DFT results

We ran HSE on Mg(Al)–Ti(Al) in wurtzite aluminium nitride (P63mc, No. 186) (charge +1, spin 1/2, about Cs symmetry, nucleus: N with 4 Al at 1.89 to 1.90 Å, 2.9 Å from the atom with the most spin, mean of 2 alike) and found that its p contribution to the site's PAW-sphere spin magnetisation is 0.043 electrons.
We ran HSE on Sn(Hf)–Sn(Hf) in monoclinic hafnium dioxide (charge +1, spin 1/2, about C1 symmetry, nucleus: O with 1 Sn at 2.17 Å and 2 Hf at 2.18 to 2.24 Å, with the most spin) and found that its p contribution to the site's PAW-sphere spin magnetisation is 0.644 electrons.
We ran HSE on Ru on Ga's site in wurtzite GaN (P63mc) (charge -1, spin 2, about Cs symmetry, nucleus: N with 3 Ga at 1.90 Å and 1 Ru at 2.13 Å, 2.13 Å from the atom with the most spin) (remark: the ground state is unsure) and found that its p contribution to the site's PAW-sphere spin magnetisation is 0.068 electrons.
We ran HSE on Ca(Al)–Zr(Al) in α-aluminium oxide (charge +2, spin 1, about C1 symmetry, nucleus: O with 4 Al at 1.87 to 2.19 Å and 1 O at 2.14 Å, with the most spin, mean of 2 alike) and found that its p contribution to the site's PAW-sphere spin magnetisation is 0.422 electrons.
We ran HSE on B(N)–Be(B) in h-boron nitride (at the measured lattice, charge 0, spin 1/2, about Cs symmetry, nucleus: N with 3 B at 1.49 Å and 1 Be at 1.92 Å, 3.6 Å from the atom with the most spin) and found that its p contribution to the site's PAW-sphere spin magnetisation is 0.005 electrons.
When the W(Zr) defect in monoclinic zirconium oxide (charge -1, spin 3/2, about C1 symmetry, nucleus: O with 3 Zr at 2.09 to 2.16 Å, 2.76 Å from the atom with the most spin) is calculated with HSE, the p contribution to the site's PAW-sphere spin magnetisation is 0.022 electrons.
When Sc(Hf)–Sc(Hf) in hafnium zirconate (Pc, No. 7) (polar orthorhombic phase, Hf and Zr in alternate (001) planes, charge -1, spin 1/2, about C1 symmetry, nucleus: O with 1 Sc at 2.06 Å, 1 Zr at 2.11 Å and 1 Hf at 2.16 Å, 2.63 Å from the atom with the most spin) is calculated with HSE (remark: this charge is never the stable one), the p contribution to the site's PAW-sphere spin magnetisation is 0.062 electrons.